Formula, Space group, Theory, Longitudinal speed of sound in a polycrystal [km/s], Transverse speed of sound in a polycrystal [km/s], Elastic Debye temperature [K]
Al2CaO4, Fd-3m, SevenNet-l3i5+D3(BJ) (machine-learned potential), 7.918, 3.513, 532.9